Calculated properties

formula; symmetry; case; method; mean outward relaxation of the nearest neighbours around the defect [angstrom]; largest displacement of a host atom [angstrom]
trigonal Mg3Y3PtCuAl; P3, trigonal; neutral vacancy on the Y sublattice, 27-atom cell; r2SCAN meta-GGA; -0.098; 0.456
Ti5Pd3; P4/mmm; neutral Pd vacancy (site 2 of 2), 32-atom cell; r2SCAN meta-GGA; -0.025; 0.206
TiNbCo5Al; P4/mmm; neutral Nb-on-Ti antisite, 32-atom cell; r2SCAN meta-GGA; 0.018; 0.024
orthorhombic Al2SSe2; Imm2, orthorhombic; neutral vacancy on the Se sublattice, 45-atom cell; HSE06 hybrid DFT; -0.331; 0.532